1. Lu2Cr3O12 (space group Fddd), interstitial Ag: r2SCAN (remark: may include the filling of a band) binding energy of an extra silver atom to the host lattice 0.03 eV